DFT results

optB88-vdW gives Ga4AlBAs4Sb2 [Cm] (remark: doubtful: it includes the strain energy of another functional's geometry) an enthalpy of mixing ΔH_mix from the Imm2 end members Ga2BAs2Sb and Ga2AlAs2Sb of 16.30 meV/atom.